compound & symmetry & case & method & remark & result \\
\hline
V7Rh & Im-3m & - & TASK & - & density of states within about 0.4 eV of the Fermi level 1.140 states/eV per atom \\
BaCuS2 & P4/mmm & - & HSE06 & - & density of states within about 0.4 eV of the Fermi level 0.263 states/eV per atom; shear modulus (Hill average) 26.18 GPa; Young's modulus (Hill average) 67.82 GPa; elastic constant C11 115.3 GPa; elastic constant C12 53.64 GPa; elastic constant C13 22.34 GPa \\
LaIrSbO6 & P312 & O-site N (NO), 1 in every 18 substituted & BLYP & - & density of states within about 0.4 eV of the Fermi level 0.424 states/eV per atom; spin polarisation near the Fermi level -28.27 %; net spin moment of the cell 1.992 μB; largest spin moment on one atom 0.538 μB \\
AgZn5Ga4 & R-3m & neutral interstitial N (N_i), 40-site supercell & r2SCAN & - & density of states within about 0.4 eV of the Fermi level 0.275 states/eV per atom \\
MgAu2Bi & P4/mmm & neutral Mg-on-Au antisite, 32-atom cell & PBEsol & doubtful & density of states within about 0.4 eV of the Fermi level 0.333 states/eV per atom \\
VTa2NbC4 & R3m & neutral vanadium vacancy (Vac_V), 32-site supercell & HSE06 & - & density of states within about 0.4 eV of the Fermi level 0.274 states/eV per atom \\
La4BiAsSe2 & P2/m & - & r2SCAN & - & density of states within about 0.4 eV of the Fermi level 0.435 states/eV per atom \\
ordered Hf0.5Zr0.5Ir2Zn & P4/mmm & Zr-site Ta (TaZr), 1 in every 4 substituted & r2SCAN & doubtful & density of states within about 0.4 eV of the Fermi level 0.377 states/eV per atom \\
W2TiMoTe8 & P-6m2 & - & r2SCAN & - & density of states within about 0.4 eV of the Fermi level 0.230 states/eV per atom \\
Sr2Zn4InAl3 & P-4m2 & neutral Zn vacancy (site 2 of 3), 30-atom cell & PBEsol & - & density of states within about 0.4 eV of the Fermi level 0.413 states/eV per atom \\
MnPd14Ag & P4/mmm & neutral interstitial O (O_i), 32-site supercell & optPBE-vdW & - & density of states within about 0.4 eV of the Fermi level 1.246 states/eV per atom; spin polarisation near the Fermi level 3.30 %; net spin moment of the cell 10.51 μB; largest spin moment on one atom 3.876 μB \\
V2W3Sn & Cmmm & - & LDA & - & density of states within about 0.4 eV of the Fermi level 0.689 states/eV per atom \\